Computed values

wurtzite ZnO with Mg on 66.7% of the cation sites, (0001) film at 0% biaxial strain, one quasi-random Mg32Zn16O48 cell, uniform polarization reversal through the layered hexagonal structure | HSE06 on r2SCAN+rVV10 geometries (remark: not checked against measurements) | switching barrier 169.7 meV per formula unit
cation-deficient wurtzite Al<sub>0.75</sub>Sc<sub>0.25</sub>N with 2.08% of cation sites vacant to compensate Ge on 6.25% of cation sites, σ = 0, Al<sub>32</sub>Sc<sub>12</sub>Ge<sub>3</sub>N<sub>48</sub> SQS (one configuration), lowest path found for P reversal of 48 f.u., no constraint on the path | DFT-LDA (remark: not checked against measurements) | switching barrier 66.7 meV per formula unit